An O atom (bonded to 1 In, 1 Ga and 1 Zn; to 1 In and 1 Ga without the defect; 2.62 Å from the defect) at an O vacancy holding two H (charge 0; as two H on metals; the missing O was bonded to 2 In, 1 Ga and 1 Zn; nearest metals Ga at 1.7 Å, Zn at 2.0 Å, In at 2.2 Å, In at 2.6 Å and Zn at 3.3 Å) in a-InGaZnO₄ (cooling rate 3 K/ps) was studied in r2SCAN (remark: not checked against measurements; a learned potential made the glass; with the core hole its sign may differ), where its O 1s XPS binding energy shift (initial-state approximation) referenced to the mean of all O sites in the defect-free film equals -0.66 eV and its ΔE_B(O 1s, initial state) with respect to the same site in the defect-free cell equals -0.01 eV.
Within r2SCAN, an O atom (bonded to 2 In, 1 Ga and 1 Zn; 2.63 Å from the defect) at an O vacancy (charge 0; the missing O was bonded to 2 In and 2 Zn; nearest metals Zn at 1.6 Å, Zn at 1.9 Å, In at 2.1 Å, In at 2.5 Å and Ga at 3.4 Å) in amorphous In-Ga-Zn oxide (In:Ga:Zn = 2:1:1) (remark: not checked against measurements; a learned potential made the glass; with the core hole its sign may differ) is found to have an O 1s XPS binding energy shift (initial-state approximation) referenced to the mean of all O sites in the defect-free film of 0.44 eV and a ΔE_B(O 1s, initial state) with respect to the same site in the defect-free cell of 0.18 eV.
An O atom (bonded to 3 In and 1 Ga; 3.86 Å from the defect) at interstitial H (charge +1; as a hydroxyl; nearest metals In at 2.6 Å, Zn at 2.7 Å, In at 2.7 Å, Ga at 2.7 Å and In at 2.8 Å) in amorphous In-Ga-Zn-O (In:Ga:Zn = 3:1:1) was studied in r2SCAN (remark: not checked against measurements; a learned potential made the glass; without the cell's charged background, about 0.2 eV higher per unit of positive charge; with the core hole its sign may differ), where its O 1s XPS binding energy shift (initial-state approximation) referenced to the mean of all O sites in the defect-free film equals 0.65 eV and its ΔE_B(O 1s, initial state) with respect to the same site in the defect-free cell equals 0.31 eV.
An O atom (bonded to 2 In and 2 Zn; 3.20 Å from the defect) at interstitial H (charge +1; as a hydroxyl; nearest metals Zn at 2.5 Å, Zn at 2.5 Å, Zn at 2.5 Å, In at 2.6 Å and In at 2.7 Å) in amorphous In-Ga-Zn-O (In:Ga:Zn = 2:1:2) was studied in r2SCAN (remark: not checked against measurements; a learned potential made the glass; the structure isn't a minimum in HSE06; without the cell's charged background, about 0.2 eV higher per unit of positive charge; with the core hole its sign may differ), where its O 1s XPS binding energy shift (initial-state approximation) referenced to the mean of all O sites in the defect-free film equals 0.03 eV and its ΔE_B(O 1s, initial state) with respect to the same site in the defect-free cell equals -0.17 eV.
Within r2SCAN, an O atom (bonded to 4 In; to 3 In without the defect; 3.99 Å from the defect) at interstitial H (charge -1; as H on metal; nearest metals In at 1.8 Å, In at 2.1 Å, Ga at 2.9 Å, In at 3.0 Å and Ga at 3.4 Å) in amorphous In-Ga-Zn oxide (In:Ga:Zn = 2:3:1) (remark: not checked against measurements; a learned potential made the glass; usually not the lowest form at this charge; without the cell's charged background, about 0.2 eV higher per unit of positive charge; with the core hole its sign may differ) is found to have an O 1s XPS binding energy shift (initial-state approximation) referenced to the mean of all O sites in the defect-free film of -0.69 eV and a ΔE_B(O 1s, initial state) with respect to the same site in the defect-free cell of -0.51 eV.
An O atom (bonded to 1 In and 4 Zn; 3.32 Å from the defect) at an O vacancy holding one H (charge +1; as H on metal; the missing O was bonded to 1 In and 3 Zn; nearest metals Zn at 1.9 Å, Zn at 2.0 Å, In at 2.3 Å, Zn at 2.4 Å and Zn at 3.1 Å) in amorphous In-Zn-O with In:Zn = 1:3 was studied in r2SCAN (remark: not checked against measurements; a learned potential made the glass; without the cell's charged background, about 0.2 eV higher per unit of positive charge; with the core hole its sign may differ), where its O 1s XPS binding energy shift (initial-state approximation) referenced to the mean of all O sites in the defect-free film equals -0.48 eV and its ΔE_B(O 1s, initial state) with respect to the same site in the defect-free cell equals 0.01 eV.
An O atom (bonded to 1 Ga and 2 Zn; 3.45 Å from the defect) at an O vacancy holding two H (charge +2; as one H on metal and a hydroxyl; the missing O was bonded to 2 Ga and 2 Zn; nearest metals Ga at 1.8 Å, Zn at 2.2 Å, Ga at 2.3 Å, Zn at 2.5 Å and Ga at 3.2 Å) in amorphous Ga-Zn-O with Ga:Zn = 5:1 was studied in r2SCAN (remark: not checked against measurements; a learned potential made the glass; without the cell's charged background, about 0.2 eV higher per unit of positive charge; with the core hole its sign may differ), where its O 1s XPS binding energy shift (initial-state approximation) referenced to the mean of all O sites in the defect-free film equals -0.19 eV and its ΔE_B(O 1s, initial state) with respect to the same site in the defect-free cell equals 0.41 eV.
Within r2SCAN, an O atom (bonded to 1 Ga and 3 Zn; 2.94 Å from the defect) at interstitial H (charge -1; as H on metal; nearest metals Zn at 1.7 Å, Zn at 1.8 Å, Zn at 2.7 Å, Zn at 3.1 Å and Zn at 3.2 Å) in amorphous In-Ga-Zn oxide (In:Ga:Zn = 5:1:6) (remark: not checked against measurements; a learned potential made the glass; usually not the lowest form at this charge; without the cell's charged background, about 0.2 eV higher per unit of positive charge; with the core hole its sign may differ) is found to have an O 1s XPS binding energy shift (initial-state approximation) referenced to the mean of all O sites in the defect-free film of 0.81 eV and a ΔE_B(O 1s, initial state) with respect to the same site in the defect-free cell of -0.07 eV.